{"compound": "CdMg2Se2Te", "space_group": "Cmc21", "method": "r2SCAN meta-GGA", "remark": "without LO-TO splitting", "highest Γ-point phonon frequency [cm⁻¹]": 290}
{"compound": "SiGe3O8", "space_group": "P-4", "system": "-1.2% biaxial strain in the (001) plane", "method": "r2SCAN meta-GGA", "remark": "without LO-TO splitting", "highest Γ-point phonon frequency [cm⁻¹]": 1047}
{"compound": "ordered In0.6Ga0.4P0.4Sb0.6", "space_group": "C2", "system": "-0.8% biaxial strain in the (010) plane", "method": "MACE-MPA-0 (machine-learned potential)", "remark": "without LO-TO splitting", "highest Γ-point phonon frequency [cm⁻¹]": 323}
{"compound": "ordered W0.75Mo0.25S0.75Se1.25", "space_group": "P3m1", "method": "HSE06+D3(BJ)", "remark": "without LO-TO splitting", "highest Γ-point phonon frequency [cm⁻¹]": 446}
{"compound": "ZnGePAs", "space_group": "R3m", "method": "DFT-LDA", "remark": "without LO-TO splitting", "highest Γ-point phonon frequency [cm⁻¹]": 374}
{"compound": "W5Ru3", "space_group": "Cmmm", "method": "HSE06 hybrid DFT", "remark": "without LO-TO splitting", "highest Γ-point phonon frequency [cm⁻¹]": 249}
{"compound": "NiAuO2", "space_group": "P63/mmc", "method": "r2SCAN meta-GGA", "remark": "without LO-TO splitting", "highest Γ-point phonon frequency [cm⁻¹]": 614}
{"compound": "barium zinc oxysulfide", "space_group": "P63mc", "method": "r2SCAN+D4", "remark": "without LO-TO splitting", "highest Γ-point phonon frequency [cm⁻¹]": 611}
{"compound": "hafnium(IV) chloride", "space_group": "I-42m", "system": "on the lattice of TiCl4", "method": "rVV10", "remark": "without LO-TO splitting", "highest Γ-point phonon frequency [cm⁻¹]": 371}
{"compound": "InAg2", "space_group": "Cmcm", "system": "-0.75% biaxial strain in the (001) plane", "method": "GGA-PBEsol", "remark": "doubtful: the k-mesh, or the interpolation on it, may be too coarse; without LO-TO splitting", "highest Γ-point phonon frequency [cm⁻¹]": 166}
{"compound": "NiNbSi", "space_group": "Imma", "method": "HSE06 hybrid DFT", "remark": "without LO-TO splitting", "highest Γ-point phonon frequency [cm⁻¹]": 491}
{"compound": "Pd8Te", "space_group": "I4/mmm", "system": "-1% uniaxial strain along [001]", "method": "GGA-PBEsol", "remark": "without LO-TO splitting", "highest Γ-point phonon frequency [cm⁻¹]": 193}